Simulation summary

compound & system & method & remark & result \\
\hline
H_i point defect near the interface of a-HfO2 on a-InGa3Zn2O8 & distance to interface 1 = 0.9 Å, in a-InGa3Zn2O8, CN(O) = 1 at q = +1, CN(O) = 1 at q = -1 & TASK & one site in one model; one charge is only metastable; the glass itself may hold the carrier; includes a wider rearrangement of the stack; the H stays a proton, with its electrons on the stack's own atoms; the same calculation in HSE06 missed its lab check & Fermi level above the amorphous InGa3Zn2O8 VBM at which charge states +1 and -1 have equal formation energy 3.23 eV \\
O-vacancy defect near the interface of an amorphous Al2O3 film on amorphous InGa3Zn2O8 & at a depth of 0.4 Å in amorphous Al2O3 from interface 2, with 2 Al, 1 Ga and 1 In nearest neighbors & r2SCAN meta-GGA & one site in one model; one charge is only metastable; a nearby site is lower; a lower state of another sort isn't counted; includes a wider rearrangement of the stack; not converged with the cell's size; a lower structure may be missing; the same calculation in HSE06 missed its lab check & Fermi level above the amorphous InGa3Zn2O8 VBM at which charge states +2 and 0 have equal formation energy 2.60 eV \\